Calculated properties

Crystal; Space group; System; Method; Remark; Formation energy [eV per atom]; observed
La2HfN2O2; P-6m2; -; r²SCAN+rVV10; doubtful: it includes the strain energy of another functional's geometry; -2.5; -
MoSn2S6; C2/m; -; MACE-MPA-0 (machine-learned potential); doubtful: it includes the strain energy of another functional's geometry; -0.4; -
Pd3Ge; Pm-3m; -; revTPSS; doubtful: it includes the strain energy of another functional's geometry; -0.4; -
HfTiV2O8; Cmm2; -; DFT-r2SCAN; -; -3.1; -
CuAl2-type Ta2Ni; -; -; MS2; doubtful: it includes the strain energy of another functional's geometry; -0.2; -
Cs2PbSnCl6; P4/mmm; -; DFT-r2SCAN; doubtful: it includes the strain energy of another functional's geometry; -1.7; -
CaCdSn6S8; P-42m; -; DFT-PBE; -; -0.4; -
ordered MoSe0.25Te1.75; P3m1; -; rev-vdW-DF2; -; -0.3; -
Sr2GaSbO6; Fm-3m; -; MACE-MPA-0 (machine-learned potential); -; -2.4; -
δ-ZrH2; Fm-3m; -; DFT-PBE; -; -0.6; ZrH2 (I4/mmm): formation enthalpy = -40.4 kcal/mol, or -0.584 eV/atom (single crystal, 298.15 K)
Ca2BiNbO6; P4/mmm; -; SevenNet-0 (machine-learned potential); -; -2.1; -
GeZnTe2; R-3m; -; DFT (LDA); -; -0.1; -
Mo3NbS8; P-6m2; -; rev-vdW-DF2; -; -1.1; -
YScInN3; I4mm; -; DFT-PBEsol; -; -1.2; -
CuPt-ordered Ga0.5Al0.5As; R3m; -; DFT (LDA); doubtful: it includes the strain energy of another functional's geometry; -0.4; -
SnSi5C6; Cm; -; DFT-r2SCAN; doubtful: it includes the strain energy of another functional's geometry; -0.1; -
GdGa3O6; Cm; -; DFT-PBE; -; -2.2; -
TaWC2; P-3m1; -; DFT-r2SCAN; -; -0.1; -
CuBiNF; P3m1; -; PBE+D3(BJ); -; -0.2; -
Pb2ZrTiO6; P4mm; -; DFT-PBEsol; -; -2.5; -
MgSnGe2Sb4; Cm; -; DFT-r2SCAN; -; 0.1; -
LiSbS2; R-3m; -; PBE+D3; -; -0.8; -
Zn2HfSiO6; R3; -; SevenNet-l3i5 (machine-learned potential); -; -2.3; -
TaSi2C2Sn; P3m1; -; PET-OMat-S (machine-learned potential); -; 0.2; -
KNaGa2O4; P-1; -; WC; -; -1.9; -
Mg3Cd2Zn3S8; Cmm2; -; PET-OMat-S (machine-learned potential); -; -1.0; -
VSeO4; P21/c; spins ferromagnetic; DFT-PBE; doubtful: it includes the strain energy of another functional's geometry; -1.5; -
AuAg3Sn4; Pmma; -; DFT-r2SCAN; -; 0.0; -
Cd3Se2Te; P3m1; -; PET-MAD-S 1.6 (machine-learned potential); -; -0.7; -
ordered Ga0.625Al0.375N; Cm; Cm order with 58% unlike pairs; PET-MAD-S 1.6 (machine-learned potential); -; -1.0; -
PrLa3Fe5Sb8; Amm2; -; DFT-PBE; -; -0.5; -
ReMoS4; -; free-standing 2D crystal; PW91; doubtful: it includes the strain energy of another functional's geometry; -0.6; -